Calculations on LiTi2Cl6 in C2 with r²SCAN+U+rVV10 yield a net spin moment of 0.00 Bohr magnetons per atom.
Calculations on PtH in F-43m with r2SCAN yield a net spin moment of 0.00 Bohr magnetons per atom.
With r2SCAN, we obtain for HgMgSiTe<sub>4</sub> in I-4 a net spin moment of 0.00 Bohr magnetons per atom.
Calculations on Ca3Mg2 in R-3m with r²SCAN+rVV10 yield a net spin moment of 0.00 Bohr magnetons per atom.
With r²SCAN+rVV10, we obtain for ClF<sub>2</sub>Rb in P4/mmm a net spin moment of 0.00 Bohr magnetons per atom.
With PBE, we obtain for Cr3OsH2 in P-6m2 a net spin moment of 0.00 Bohr magnetons per atom.
Calculations on B<sub>13</sub>Li<sub>3</sub>N<sub>14</sub> in Pm with r²SCANh yield a net spin moment of 0.00 Bohr magnetons per atom.
With PBE, we obtain for AuInY<sub>2</sub> in P4/mmm a net spin moment of 0.00 Bohr magnetons per atom.